Computed values

When V$_{\mathrm{W}}^{0}$ (site 2 of 6) in orthorhombic W$_{14}$TaZr [#65] (32-atom cell, from the pure elements) is calculated with r2SCAN, the defect formation energy is 4.37 eV.

We ran r2SCAN+D3(BJ)-ATM on a neutral S-on-Se antisite (site 1 of 7) in Zn8SSe7 [R3m] (48-atom cell, from the pure elements) and found that its defect formation energy is -0.35 eV.

We ran r2SCAN+SOC on a neutral Zr vacancy in Hf3Zr3PdSb2 [P31m] (27-atom cell, from the pure elements) (remark: doubtful: it includes the strain energy of another functional's geometry) and found that its defect formation energy is 3.09 eV.

We ran PBEsol on a neutral Cr vacancy (site 1 of 2) in Cr2TiW2N5 [P3m1] (40-atom cell, from the pure elements) (remark: doubtful: the cells may be in different spin or electronic states, so their differences needn't come from the stated change) and found that its defect formation energy is -0.14 eV.

We ran r2SCAN on a neutral Sr vacancy (site 2 of 2) in Sr3ScTi2O9 [P-3m1] (30-atom cell, from the pure elements) and found that its defect formation energy is 9.93 eV.

We ran r2SCAN+SOC on a neutral B interstitial in Zr4IrGa [I422] (24-atom cell, from the pure elements) (remark: doubtful: it includes the strain energy of another functional's geometry) and found that its defect formation energy is 0.28 eV.

We ran r2SCAN-L on V$_{\mathrm{Ru}}^{0}$ in tetragonal IrRu$_{2}$Hf$_{3}$ [#123] (24-atom cell, from the pure elements) (remark: doubtful: it includes the strain energy of another functional's geometry) and found that its defect formation energy is 2.06 eV.

When V$_{\mathrm{Ga}}^{0}$ in hexagonal GaZnBa [#187] (24-atom cell, from the pure elements) is calculated with PBEsol, the defect formation energy is 1.07 eV.

When Mg$_{\mathrm{Cd}}^{0}$ (site 2 of 2) in monoclinic Zn$_{3}$Cd$_{2}$Mg$_{3}$S$_{8}$ [#6] (32-atom cell, from the pure elements) is calculated with HSE06 (remark: doubtful: it includes the strain energy of another functional's geometry), the defect formation energy is -1.73 eV.

We ran LDA on Ta$_{\mathrm{Zn}}^{0}$ in hexagonal Zn$_{6}$TaTi$_{2}$ [#191] (27-atom cell, from the pure elements) (remark: doubtful: it includes the strain energy of another functional's geometry) and found that its defect formation energy is 1.16 eV.

We ran r2SCAN on V$_{\mathrm{Al}}^{0}$ (next to 4 Al, 9 Co and 1 Cu) in tetragonal Al$_{2}$CuCo$_{3}$ [#99] (24-atom cell, from the pure elements) (remark: doubtful: it includes the strain energy of another functional's geometry) and found that its defect formation energy is 2.92 eV.

When In$_{\mathrm{Zn}}^{0}$ in hexagonal InZn$_{3}$Ag$_{3}$ [#176] (28-atom cell, from the pure elements) is calculated with r2SCAN+D3(BJ)+SOC (remark: doubtful: it includes the strain energy of another functional's geometry), the defect formation energy is 0.16 eV.

When a neutral Rh-on-Cr antisite in CrRh2Co [I4/mmm] (32-atom cell, from the pure elements) is calculated with PBEsol (remark: doubtful), the defect formation energy is 0.15 eV.

We ran r2SCAN on a neutral Ge vacancy in La2Mn2CGe2 [C2/m] (28-atom cell, from the pure elements) (remark: doubtful: the cells may be in different spin or electronic states, so their differences needn't come from the stated change) and found that its defect formation energy is -0.44 eV.

When In$_{\mathrm{Sb}}^{0}$ in rhombohedral GaIn$_{3}$As$_{3}$Sb [#160] (32-atom cell, from the pure elements) is calculated with MS-PBEl (remark: doubtful: it includes the strain energy of another functional's geometry), the defect formation energy is 1.24 eV.

When a neutral Ti-on-Al antisite in TiAl3 [P63/mmc] (48-atom cell, Ti-rich) is calculated with HSE06 (remark: doubtful: it includes the strain energy of another functional's geometry), the defect formation energy is -0.61 eV.

We ran N12 on V$_{\mathrm{Ag}}^{0}$ (site 2 of 3) in orthorhombic Ag$_{5}$Au$_{6}$Ge [#71] (36-atom cell, from the pure elements) (remark: doubtful: it includes the strain energy of another functional's geometry) and found that its defect formation energy is 0.87 eV.

When V$_{\mathrm{Ti}}^{0}$ (site 1 of 3) in monoclinic Ti$_{3}$Ta$_{2}$Zr$_{3}$Si$_{8}$ [#6] (32-atom cell, from the pure elements) is calculated with MACE-MPA-0 (machine-learned potential), the defect formation energy is 2.73 eV.

We ran LDA on the neutral V_Te defect (site 2 of 2) in Ge3SSeTe [P1, #1] (36-atom supercell, elemental reference states) (remark: doubtful: it includes the strain energy of another functional's geometry) and found that its defect formation energy is 2.08 eV.

When Fe$_{\mathrm{i}}^{0}$ in rock salt indium monoarsenide [#225] (32-atom cell, In-rich) is calculated with OFR2 (remark: doubtful: it includes the strain energy of another functional's geometry), the defect formation energy is -0.62 eV.

When a neutral P-on-Ga antisite (site 1 of 5) in Ga5AlN2P4 [Cm] (36-atom cell, from the pure elements) is calculated with PET-MAD-S 1.6 (machine-learned potential) (remark: doubtful: the cell's symmetry or starting geometry may have kept it from a lower structure), the defect formation energy is 1.72 eV.

When a neutral In vacancy (next to 6 In and 6 Sn) in In7Sn2 [P-31m] (27-atom cell, In-rich) is calculated with HSE06 (remark: doubtful: it includes the strain energy of another functional's geometry), the defect formation energy is 0.15 eV.

When S$_{\mathrm{Se}}^{0}$ in rhombohedral Y$_{8}$NSe$_{3}$S$_{3}$ [#166] (30-atom cell, from the pure elements) is calculated with r2SCAN, the defect formation energy is -0.52 eV.

When a neutral Se interstitial in AlSbSe4 [C2/m] (36-atom cell, from the pure elements) is calculated with HSE06+D3(BJ) (remark: doubtful: it includes the strain energy of another functional's geometry), the defect formation energy is -0.36 eV.

When V$_{\mathrm{Ga}}^{0}$ (site 2 of 3) in orthorhombic Ga$_{5}$CoIr$_{6}$ [#71] (24-atom cell, from the pure elements) is calculated with OFR2 (remark: doubtful: it includes the strain energy of another functional's geometry), the defect formation energy is 1.52 eV.

We ran SevenNet-l3i5 (machine-learned potential) on V$_{\mathrm{Se}}^{0}$ (site 1 of 3) in monoclinic SnSc$_{6}$Se$_{5}$ [#12] (36-atom cell, from the pure elements) and found that its defect formation energy is 4.14 eV.

We ran HSE06 on a neutral Lu vacancy in LuPtAl [Pnma] (24-atom cell, from the pure elements) (remark: doubtful: it includes the strain energy of another functional's geometry) and found that its defect formation energy is 3.41 eV.

When v$_{\mathrm{V}}^{0}$ (16-fold site) in rhombohedral V$_{11}$Ti$_{2}$ [#166] (52-atom cell, V-rich) is calculated with LDA (remark: doubtful: it includes the strain energy of another functional's geometry), the defect formation energy is 4.82 eV.

When Rh$_{\mathrm{Au}}^{0}$ (next to 2 Au and 6 Bi) in monoclinic Bi$_{4}$Au$_{2}$Rh [#12] (28-atom cell, from the pure elements) is calculated with PBEsol, the defect formation energy is 0.16 eV.

We ran r2SCAN on v$_{\mathrm{V}}^{0}$ (4-fold site) in rhombohedral Al$_{2}$Mn$_{2}$V$_{3}$ [#166] (28-atom cell, from the pure elements) (remark: doubtful: the cells may be in different spin or electronic states, so their differences needn't come from the stated change) and found that its defect formation energy is 1.28 eV.

When La$_{\mathrm{Fe}}^{0}$ (7-fold site) in hexagonal Fe$_{3}$LaGe$_{2}$ [#194] (36-atom cell, from the pure elements) is calculated with r2SCAN, the defect formation energy is 2.37 eV.

When V$_{\mathrm{Ag}}^{0}$ in tetragonal AgMg$_{2}$BaSi [#107] (25-atom cell, from the pure elements) is calculated with vdW-DF-cx (remark: doubtful: it includes the strain energy of another functional's geometry), the defect formation energy is 1.14 eV.